Simulation summary

## Nb6VS8 (P2/m)
r²SCAN results
magnetic energy difference ΔE = E<sub>other</sub> − E<sub>FM</sub> (lowest-energy other order): -175 meV per magnetic atom

## TcMn<sub>3</sub>Sb<sub>2</sub> (P-4m2)
r²SCAN results
magnetic energy difference ΔE = E<sub>other</sub> − E<sub>FM</sub> (lowest-energy other order): -55 meV per magnetic atom